{"compound": "Rh₂Ga₁₃", "space_group": "P1̄", "method": "r2SCAN", "heat of formation [eV/atom]": -0.17}